First-principles data

Task: estimate the r²SCAN+rVV10//rev-vdW-DF2 result for conversion of the ring species cyclo[C(O)CCHCHCHCH]* to cyclo[C(O)CCCHCHCH]* with release of H* onto Ir(100) (remark: the same calculation in rev-vdW-DF2 missed its lab check).
Answer: activation barrier relative to the adsorbed reactant 0.61 eV

Task: estimate the rev-vdW-DF2 result for the reaction Hf(NH2)Cp2* → HfCp2(NH)* + H* on Hf/N-terminated HfN(100) (remark: this method missed its lab check).
Answer: activation barrier relative to the adsorbed reactant 1.07 eV

Q: What does rev-vdW-DF2 give for the reaction Rh(acac)(cod)* → Rh(CH3C(O)CHC(CH2)O)(cod)* + H* on Rh(111) precovered with 23.5 B per nm² (1.57 nm² cell, acac: acetylacetonate, cod: 1,5-cyclooctadiene) (remark: this method missed its lab check on clean surfaces' barriers; the surface itself rearranges; an adsorbed state may be short-lived; the layer has a lower arrangement that the search missed; the search may have missed a lower arrangement of the layer)?
A: The activation barrier relative to the adsorbed reactant is 1.19 eV.

Q: What does rev-vdW-DF2 give for the reaction MoCp2Cl2* → Mo(cyclo[CCHCHCHCH])CpCl2* + H* on Mo(110) precovered with 9.1 CO per nm² (surface cell area 1.75 nm²) (remark: this method missed its lab check on clean surfaces' barriers; an adsorbed state may be short-lived)?
A: The activation barrier relative to the adsorbed reactant is 1.13 eV.

Task: estimate the rev-vdW-DF2 result for Ni(CH3N(CH3)CH2CHN(CH3)CH3)Cl2* → NiCl2* + CH3N(CH3)CH2CHN(CH3)CH3* on the Al-terminated NiAl(100) surface (remark: this method missed its lab check; the saddle has no imaginary mode on a rigid slab; an earlier saddle may be higher).
Answer: activation barrier relative to the adsorbed reactant 0.26 eV

Q: What does optB88-vdW//rev-vdW-DF2 give for the reaction AlH* → Al* + H* on Al/Cu-terminated θ-CuAl2(101) (remark: the same calculation in rev-vdW-DF2 missed its lab check)?
A: The activation barrier relative to the adsorbed reactant is 0.29 eV.

Q: What does rev-vdW-DF2 give for the reaction Ru(CH2CHCHCH2)(PhEt)* → Ru(cyclo[C(CHCH3)CHCHCHCHCH])(CH2CHCHCH2)* + H* on Ru(0001) (PhEt: ethylbenzene) (remark: this method missed its lab check; a bond is so stretched that an adsorbate may be little more than its pieces; the barrier may be far too high, as the path may not begin at the reactant's lowest pose)?
A: The activation barrier relative to the adsorbed reactant is 0.60 eV.

Q: What does r²SCAN+rVV10//rev-vdW-DF2 give for the reaction Co(tmeda)Cl2* → Co(CH3N(CH2)CH2CH2N(CH3)CH3)Cl2* + H* on Si-terminated CoSi2(111) precovered with 6.1 Co per nm² (1.49 nm² cell, tmeda: tetramethylethylenediamine) (remark: the same calculation in rev-vdW-DF2 missed its lab check on clean surfaces' barriers; an adsorbed state may be short-lived; the barrier may be too high, as the path starts above the reactants' lowest state; may include the slab's own magnetism)?
A: The activation barrier relative to the adsorbed reactant is 1.26 eV.